{"compound": "As2Se3 glass", "system": "reaction As-Se + H2O → As-OH + H-Se of one molecule with one As-Se bond, at one 2.4 Å bond picked as typical, with the attacked As bonded to 3 Se, and the leaving Se to 1 Se and 1 As at an angle of 97° to the bond, before the molecule comes", "method": "r2SCAN+rVV10", "remark": "a learned potential made the glass", "QTAIM charge of the attacked As center [e]": 0.50, "net atomic charge of the leaving Se from Bader analysis [e]": -0.19}